Computed values

According to DFT-r2SCAN, perovskite thallium manganese fluoride (+2.25% [001] uniaxial strain) has a magnetic moment per atom of 0.00 μB/atom.